DFT results

We ran r2SCAN+rVV10 on Imma BaAg₂(121) grown on P2₁3 cobalt monosilicide (100) and found that its work of separation is 1.98 J/m², its shortest distance across is 2.50 Å and its contact potential is -1.96 eV.
We ran r2SCAN+rVV10 on Fm-3m Cs2TeBr6(100) on P4mm BaTiO3(100) and found that its work of separation is 0.215 J/m², its shortest distance across is 2.77 Å and its interface dipole is 0.894 eV.
When Pm3̄m SrTl(110) grown on Pnma sodium magnesium fluoride (010) is calculated with r2SCAN+rVV10 (remark: this method failed a lab check: work of separation), the work of separation is 0.519 J/m².
We ran r2SCAN+rVV10 on Im3̄m lithium(110) grown on P4/mmm platinum manganese (101), fit 3 and found that its work of separation is 2.30 J/m², its shortest distance across is 2.56 Å and its contact potential is -1.77 eV.